{"compound": "intermetallic SnPd2Cu", "space_group": "#123", "method": "PET-MAD-S 1.6 (machine-learned potential)", "arithmetic mean of the Voigt and Reuss shear moduli [GPa]": 43.48, "Hill Young's modulus EH [GPa]": 116.7, "elastic stiffness coefficient c11 [GPa]": 169.3, "elastic stiffness coefficient c12 [GPa]": 98.51, "elastic stiffness coefficient c13 [GPa]": 105.0, "elastic stiffness coefficient c33 [GPa]": 154.7}
{"compound": "sudburyite (PdSb)", "space_group": "#194", "method": "GGA-PBEsol", "remark": "doubtful: differences from other cells or methods may come from unequal k-meshes, smearings or other settings", "arithmetic mean of the Voigt and Reuss shear moduli [GPa]": 34.51, "Hill Young's modulus EH [GPa]": 94.61, "elastic stiffness coefficient c11 [GPa]": 159.6, "elastic stiffness coefficient c12 [GPa]": 114.4, "elastic stiffness coefficient c13 [GPa]": 90.96, "elastic stiffness coefficient c33 [GPa]": 187.7}
{"compound": "ordered Zn0.25Hg0.75Te", "space_group": "#215", "method": "MACE-MPA-0 (machine-learned potential)", "arithmetic mean of the Voigt and Reuss shear moduli [GPa]": 14.90, "Hill Young's modulus EH [GPa]": 39.34, "elastic stiffness coefficient c11 [GPa]": 47.94, "elastic stiffness coefficient c12 [GPa]": 30.58, "elastic stiffness coefficient c44 [GPa]": 21.41, "Poisson's ratio νH in the Hill approximation": 0.320}
{"compound": "AlSb", "space_group": "Pa-3", "method": "GGA-PBEsol", "arithmetic mean of the Voigt and Reuss shear moduli [GPa]": 30.16, "Hill Young's modulus EH [GPa]": 76.25, "elastic stiffness coefficient c11 [GPa]": 91.16, "elastic stiffness coefficient c12 [GPa]": 35.24, "elastic stiffness coefficient c44 [GPa]": 31.72, "Poisson's ratio νH in the Hill approximation": 0.264, "experiment": "AlSb (F-43m): shear modulus 32.5 GPa (isotropic average), Young's modulus 83 GPa (polycrystal, 298 K); AlSb (zincblende, F-43m): Poisson's ratio 0.33"}
{"compound": "Ce2FeO4", "space_group": "I4/mmm", "method": "SevenNet-l3i5 (machine-learned potential)", "remark": "doubtful: it relaxed to a cell whose proportions differ from the given one's by over 8%", "arithmetic mean of the Voigt and Reuss shear moduli [GPa]": 15.76, "Hill Young's modulus EH [GPa]": 45.36, "elastic stiffness coefficient c11 [GPa]": 148.1, "elastic stiffness coefficient c12 [GPa]": 101.8, "elastic stiffness coefficient c13 [GPa]": 107.8, "elastic stiffness coefficient c33 [GPa]": 204.0}
{"compound": "rubidium uranium fluoride RbUF6", "space_group": "#148", "method": "GGA-PBEsol", "arithmetic mean of the Voigt and Reuss shear moduli [GPa]": 7.54, "Hill Young's modulus EH [GPa]": 18.92, "elastic stiffness coefficient c11 [GPa]": 31.94, "elastic stiffness coefficient c12 [GPa]": 9.99, "elastic stiffness coefficient c13 [GPa]": 2.73, "elastic stiffness coefficient c33 [GPa]": 23.87}
{"compound": "intermetallic ZrIr2Co", "space_group": "#123", "method": "PET-OMat-S (machine-learned potential)", "arithmetic mean of the Voigt and Reuss shear moduli [GPa]": 133.8, "Hill Young's modulus EH [GPa]": 337.4, "elastic stiffness coefficient c11 [GPa]": 364.3, "elastic stiffness coefficient c12 [GPa]": 162.2, "elastic stiffness coefficient c13 [GPa]": 177.4, "elastic stiffness coefficient c33 [GPa]": 354.9}
{"compound": "ordered Al2CS0.5Se0.5", "space_group": "#82", "method": "PET-OMat-S+D3(BJ) (machine-learned potential)", "arithmetic mean of the Voigt and Reuss shear moduli [GPa]": 66.55, "Hill Young's modulus EH [GPa]": 166.7, "elastic stiffness coefficient c11 [GPa]": 174.2, "elastic stiffness coefficient c12 [GPa]": 76.10, "elastic stiffness coefficient c13 [GPa]": 86.95, "elastic stiffness coefficient c33 [GPa]": 161.3}
{"compound": "Mg3Cd2Zn3O8", "space_group": "Cm", "method": "SevenNet-0 (machine-learned potential)", "arithmetic mean of the Voigt and Reuss shear moduli [GPa]": 31.72, "Hill Young's modulus EH [GPa]": 86.89, "Poisson's ratio νH in the Hill approximation": 0.369, "polycrystalline longitudinal sound velocity [km s⁻¹]": 5.647, "polycrystalline shear wave velocity [km s⁻¹]": 2.569, "Debye characteristic temperature from elastic data [K]": 362.8}
{"compound": "AgCu3Al8", "space_group": "C222", "method": "MACE-MPA-0 (machine-learned potential)", "arithmetic mean of the Voigt and Reuss shear moduli [GPa]": 30.72, "Hill Young's modulus EH [GPa]": 83.46, "Poisson's ratio νH in the Hill approximation": 0.358, "polycrystalline longitudinal sound velocity [km s⁻¹]": 5.538, "polycrystalline shear wave velocity [km s⁻¹]": 2.601, "Debye characteristic temperature from elastic data [K]": 348.3}
{"compound": "Al3NP2", "space_group": "#156", "method": "GGA-PBEsol", "arithmetic mean of the Voigt and Reuss shear moduli [GPa]": 47.12, "Hill Young's modulus EH [GPa]": 122.5, "elastic stiffness coefficient c11 [GPa]": 161.2, "elastic stiffness coefficient c12 [GPa]": 68.47, "elastic stiffness coefficient c13 [GPa]": 59.49, "elastic stiffness coefficient c33 [GPa]": 232.1}
{"compound": "hafnium tin oxide Hf3Sn2O10", "space_group": "#166", "method": "PET-OMat-S (machine-learned potential)", "arithmetic mean of the Voigt and Reuss shear moduli [GPa]": 88.81, "Hill Young's modulus EH [GPa]": 234.9, "elastic stiffness coefficient c11 [GPa]": 356.2, "elastic stiffness coefficient c12 [GPa]": 148.3, "elastic stiffness coefficient c13 [GPa]": 188.5, "elastic stiffness coefficient c33 [GPa]": 243.3}
{"compound": "GeBi2Sb2Se7", "space_group": "#164", "method": "rVV10", "arithmetic mean of the Voigt and Reuss shear moduli [GPa]": 24.09, "Hill Young's modulus EH [GPa]": 60.26, "elastic stiffness coefficient c11 [GPa]": 86.34, "elastic stiffness coefficient c12 [GPa]": 24.35, "elastic stiffness coefficient c13 [GPa]": 25.75, "elastic stiffness coefficient c33 [GPa]": 49.73}
{"compound": "intermetallic ScPd2Co", "space_group": "#123", "method": "MACE-MPA-0 (machine-learned potential)", "arithmetic mean of the Voigt and Reuss shear moduli [GPa]": 61.73, "Hill Young's modulus EH [GPa]": 161.1, "elastic stiffness coefficient c11 [GPa]": 191.9, "elastic stiffness coefficient c12 [GPa]": 108.3, "elastic stiffness coefficient c13 [GPa]": 109.5, "elastic stiffness coefficient c33 [GPa]": 198.3}
{"compound": "intermetallic Cu5Co3Ni6", "space_group": "#8", "method": "PET-OMat-S (machine-learned potential)", "arithmetic mean of the Voigt and Reuss shear moduli [GPa]": 70.55, "Hill Young's modulus EH [GPa]": 187.1, "Poisson's ratio νH in the Hill approximation": 0.326, "polycrystalline longitudinal sound velocity [km s⁻¹]": 5.506, "polycrystalline shear wave velocity [km s⁻¹]": 2.799, "Debye characteristic temperature from elastic data [K]": 418.0}
{"compound": "vanadium titanium carbide VTi5C6", "space_group": "#12", "method": "PET-MAD-S 1.6 (machine-learned potential)", "arithmetic mean of the Voigt and Reuss shear moduli [GPa]": 172.3, "Hill Young's modulus EH [GPa]": 419.3, "Poisson's ratio νH in the Hill approximation": 0.217, "polycrystalline longitudinal sound velocity [km s⁻¹]": 9.765, "polycrystalline shear wave velocity [km s⁻¹]": 5.872, "Debye characteristic temperature from elastic data [K]": 896.4}